Calculated properties

| Compound | System | Theory | Distance between the In and F atoms whose bond is broken in the reaction [angstrom] | Mayer bond order of the In–F bond broken in the reaction | Distance between the Sn and Cl atoms whose bond is broken in the reaction [angstrom] | Mayer bond order of the Sn–Cl bond broken in the reaction | Separation of the indium and chlorine atoms between which the reaction forms a bond [angstrom] | MBO(In–Cl) for the bond formed during the reaction |
|---|---|---|---|---|---|---|---|---|
| post-reaction complex of the ligand exchange InF3 + SnCl4 → InClF2 + SnCl3F in the gas phase | multiplicity: singlet | ωB97X-D3(BJ) | 2.12 | 0.35 | 4.85 | 0.00 | 2.26 | 1.11 |